DFT results

| compound | space group | case | method | remark | result | expt. |
|---|---|---|---|---|---|---|
| Br1 Te2 Th1 Tl1(010) surface | P2_1/m | 8.9 Å film | r²SCAN | - | conduction band minimum below the vacuum level 3.66 eV | - |
| As1 Bi1 Ga2 | I-42d | - | HSE | - | formation enthalpy -0.22 eV atom⁻¹ | - |
| S2 Sb3 Se1 | P1 | - | OFR2 | doubtful: it includes the strain energy of another functional's geometry | alloy formation enthalpy from the Imm2 parent compounds SbSe and SbS 3.428 meV per atom | - |
| NpAs | Fm-3m | - | GGA-PBEsol | - | a 5.719 Å; density 11.08 g cm⁻³; average nearest-neighbor distance 2.859 Å; shortest interatomic contact 2.859 Å | a = 5.837 Å (NaCl type) |
| C1 Hf2 In1 Zr1 | P4/mmm | neutral Hf vacancy, 30-atom cell | HSEsol | - | DOS within ~0.4 eV of EF 0.391 states/eV per atom | - |
| beta-W-type Nb3In | - | Li dopant on an In site, 1 in 8 | HISS | - | DOS within ~0.4 eV of EF 0.940 states/eV per atom | - |
| Cd1 Cs1 Li1 Te2 | I-4m2 | - | r2SCAN+SOC | - | effective mass of electrons 0.20 m_e | - |
| Fe1 Ni1 Zr4 | I422 | Co dopant on a Ni site, 1 in 4 | GGA-PBEsol | - | DOS within ~0.4 eV of EF 1.180 states/eV per atom | - |
| Cd4 Hg2 Se3 Te3 | Pm | neutral Hg vacancy (site 2 of 2), 24-atom cell | r²SCAN | - | average outward relaxation of the first-neighbor shell around the defect -0.244 Å; displacement d_max of the most displaced host atom 0.340 Å | - |
| Ge1 S1 Y1 | P4/nmm | - | PET-OMAD-S (machine-learned potential) | - | lowest Γ-point phonon frequency excluding acoustic modes (imaginary reported as negative) 62.37 cm^-1 | - |
| Pd3 Se2 | R3 | - | r²SCAN | - | DOS within ~0.4 eV of EF 0.379 states/eV per atom | - |
| Hf2Ni2Ga | - | (101) film, about 12 Å thick (on the ordered crystal's own axes), with Pt for the outermost Ni | GGA-PBEsol | - | work function φ 3.76 eV | - |
| Ca1 Cu2 O4 Sr1 | I4/mmm | - | r2SCAN+D4 | doubtful: it includes the strain energy of another functional's geometry | alloy formation enthalpy from the P4/mmm parent compounds SrCuO2 and CaCuO2 18.68 meV per atom | - |
| Cd2 Hg1 S6 Zn3 | Pm | - | HSE | - | calculated largest energy gap near the Fermi level 2.008 eV; calculated occupied-unoccupied gap 2.008 eV | - |
| Hf1 N5 Sc4(010) surface | Immm | 6.7 Å film | r2SCAN+SOC | doubtful: it includes the strain energy of another functional's geometry | surface formation energy 1.53 J m⁻² | - |
| Cu1 Ga1 O4 Pd1 | Imma | Co dopant on a Pd site, 1 in 4 | GGA-PBEsol | - | net spin magnetisation per cell 0.995 μB; highest spin moment of any atom 0.238 μB | - |